DFT results

## clean InP(110) slab, O atom (bonded to H and C) of intact adsorbed acetic acid, at a coverage of 0.68/nm²
r2SCAN on r2SCAN+rVV10 geometries results
atoms-in-molecules (AIM) charge on O in the ground state: -1.25 e

## α-cristobalite SiO2(101) with 4.9 Q³ silanols/nm², surface O atom (bonded to Si, and to Hf of the adsorbate; 0.2 Å below the adsorbate-free surface's top heavy atom) beside the adsorbed product of the step O-Hf(C5H5)(NMe2)2* + H → O-Hf(C5H5)(NMe2)(NMeCH2)* + H2 (earlier: HfCp(NMe2)3 binds at O-H and loses NMe2 as HNMe2), at a coverage of 0.61/nm²
r2SCAN on r2SCAN+rVV10 geometries results
remark: the product may have lower forms
atoms-in-molecules (AIM) charge on O in the ground state: -1.48 e
Bader atomic charge q(O) in the core-hole final state, hole charge counted: -0.84 e